Computed values

Q: What does PET-OMat-S (machine-learned potential) give for Al$_4$LuY$_3$ (#229)?
A: The volume is 22.9 A^3/atom.

Q: What does HSEsol give for Hf$_2$PdSi$_2$ (#71) (at 1.5 gigapascals)?
A: The frequency of the lowest Γ-point optical mode (negative values denote imaginary frequencies) is 125.2 cm⁻¹.

Task: estimate the DFT-PBEsol result for LuO$_8$ScTa$_2$ (#5) (in the unit cell of YLuTa$_2$O$_8$).
Answer: static dielectric constant κ 32.5

Q: What does DFT-PBEsol give for La3GaO (Pm-3m)?
A: The formation energy from the elements is -1.44 eV/atom.

Q: What does DFT-PBEsol give for V4InGeN2 (P-6m2)?
A: The formation energy from the elements is -0.80 eV/atom.

Q: What does PET-MAD-S 1.6+D3(BJ) (machine-learned potential) give for As$_2$GaIn$_3$N$_2$ (#8)?
A: The G$_{VRH}$ is 39.08 GPa, the E$_{VRH}$ is 102.7 GPa, the Poisson's ratio (Voigt–Reuss–Hill average) is 0.314, the estimated Vickers hardness (empirical correlation) is 5.900 GPa, the isotropic aggregate V$_P$ is 4.792 km s⁻¹ and the v$_t$ (polycrystal) is 2.497 km s⁻¹.

Task: estimate the PET-OMat-S+D3(BJ) (machine-learned potential) result for SrCu2GeS3Se (P1).
Answer: θ$_D$ from the mean sound velocity 248.9 K

Task: estimate the DFT-r2SCAN result for In$_2$O$_7$Si$_2$ (#12) (-2.4% uniaxial deformation along [010], cell otherwise fixed).
Answer: mean nearest-neighbour distance 1.706 Å, min. In–1NN distance 2.098 Å and maximum distance from In to its first-shell neighbors 2.247 Å